formula	symmetry	theory	density [g cm⁻³]	energy relative to competing phases [meV per atom]	atomization energy per atom [eV atom⁻¹]
trigonal CoAl5(BO3)6	P321	DFT-r2SCAN	3.83	12	6.48